Simulation summary

- amorphous oxide with a metal composition of In:Ga:Zn = 10:1:1, In atom (bonded to 6 O; to 5 O without the defect; 2.68 Å from the defect) at interstitial H (charge -1; as a hydroxyl; nearest metals In at 2.7 Å, In at 2.8 Å, In at 2.8 Å, In at 3.0 Å and In at 3.0 Å): HSE06 on r2SCAN geometries (remark: such values missed their lab check, which had only other elements; a learned potential made the glass; metals trap two of the electrons, and in HSE06 such forms are almost never as stable as charge +1; includes a lasting rearrangement of the glass) ¹¹⁵In NQCC (C_Q) 241 MHz
- amorphous In-Zn oxide (In:Zn = 5:1), In atom (bonded to 5 O; 3.60 Å from the defect) at an O vacancy (charge +2; the missing O was bonded to 2 In and 1 Zn; nearest metals Zn at 2.3 Å, In at 2.3 Å, In at 2.5 Å, Zn at 3.0 Å and Zn at 3.1 Å): LAK on r2SCAN geometries (remark: such values missed their lab check, which had only other elements; a learned potential made the glass; the sign means little, as η is near 1) ¹¹⁵In NQCC (C_Q) 204 MHz
- indium zinc oxide (amorphous, 2 In per 1 Zn), In atom (bonded to 6 O at 2.06 to 2.33 Å) (the lower in coupling of 2 such), quenched structure 6, no defects: LAK on r2SCAN geometries (remark: such values missed their lab check, which had only other elements; a learned potential made the glass) ¹¹⁵In NQCC (C_Q) -236 MHz
- In2O3 in the amorphous state, In atom (bonded to 5 O at 2.09 to 2.21 Å), quenched structure 7, no defects: LAK on r2SCAN geometries (remark: such values missed their lab check, which had only other elements; a learned potential made the glass) ¹¹⁵In NQCC (C_Q) 193 MHz
- amorphous oxide with a metal composition of In:Ga:Zn = 3:1:1, In atom (bonded to 5 O at 2.00 to 2.23 Å), quenched structure 6, no defects: LAK on r2SCAN geometries (remark: such values missed their lab check, which had only other elements; a learned potential made the glass) ¹¹⁵In NQCC (C_Q) -276 MHz
- amorphous oxide with a metal composition of In:Ga:Zn = 2:3:1, In atom (bonded to 6 O and 1 H; to 6 O without the defect; 2.06 Å from the defect) at an O vacancy holding one H (charge +1; as H on metal; the missing O was bonded to 3 In and 1 Ga; nearest metals In at 2.3 Å, In at 2.4 Å, Ga at 2.4 Å, In at 2.5 Å and Ga at 2.8 Å): LAK on r2SCAN geometries (remark: such values missed their lab check, which had only other elements; a learned potential made the glass) ¹¹⁵In NQCC (C_Q) -178 MHz